DFT results

Fe6PtNi in P4/mmm, -1.5% [110] uniaxial strain by SCAN → mean density of states in a window of roughly ±0.2 eV centred on EF 0.641 states/eV per atom, electron spin polarization in an energy window around EF -63.99 %, maximum local spin moment 2.943 μB
Sn2Pd in I4/mmm by rev-vdW-DF2 → mean density of states in a window of roughly ±0.2 eV centred on EF 0.507 states/eV per atom, Fermi velocity averaged over the Fermi surface 8.293 10⁵ m/s
TaW3Mo3 in Cm, under biaxial strain of +0.5% in the (001) plane by DFT-PBE → mean density of states in a window of roughly ±0.2 eV centred on EF 0.448 states/eV per atom, E_strained − E_unstrained 1.006 meV per atom, average in-plane normal stress (+ tensile, − compressive) 2.263 GPa
TiTaCo6 in P4/mmm, +3.6% [100] uniaxial strain by DFT-PBEsol → mean density of states in a window of roughly ±0.2 eV centred on EF 1.082 states/eV per atom
ThOs2Si2 in I4/mmm, +3% uniaxial deformation along [001], cell otherwise fixed by optB88-vdW → mean density of states in a window of roughly ±0.2 eV centred on EF 0.554 states/eV per atom
PdNi in R-3m by DFT (LDA) → mean density of states in a window of roughly ±0.2 eV centred on EF 1.632 states/eV per atom, Fermi velocity averaged over the Fermi surface 2.910 10⁵ m/s, electron spin polarization in an energy window around EF -70.32 %, maximum local spin moment 0.748 μB
AuIn2 in P-3m1 by DFT-PBEsol → mean density of states in a window of roughly ±0.2 eV centred on EF 0.354 states/eV per atom, Fermi velocity averaged over the Fermi surface 11.24 10⁵ m/s, Voigt–Reuss–Hill shear modulus 14.19 GPa, Hill-averaged Young's modulus 39.11 GPa, stiffness matrix element C11 58.14 GPa, stiffness matrix element C12 38.56 GPa
RuCoNi2 in F-43m by DFT-PBEsol → mean density of states in a window of roughly ±0.2 eV centred on EF 1.577 states/eV per atom, Fermi velocity averaged over the Fermi surface 1.647 10⁵ m/s, electron spin polarization in an energy window around EF 2.68 %, maximum local spin moment 1.701 μB